DFT results

Formula  Space group  Case  Functional  Remark  ¹⁷O A_iso [MHz]  ¹⁷O anisotropic hfi parameter (A∥ − a)/2 [MHz]  e²qQ/h for ¹⁷O [MHz]  net spin within the atom's Voronoi cell [electrons]
HfZrO4  Pc  Ti on Hf's site next to Y on Hf's site, polar orthorhombic phase, Hf and Zr in alternate (001) planes, charge 0, spin 1/2, about C1 symmetry, nucleus: O with 1 Ti at 1.87 Å, 1 Zr at 2.25 Å and 1 Y at 2.55 Å, 2.26 Å from the atom with the most spin  PBEsol on HSE06 geometries  a lower, rearranged state exists  -27.9  -52.3  -4.87  0.347